Q: What does DFT (PBEsol) give for Zr2In (space group C2/m)?
A: The incompressibility is 99 GPa.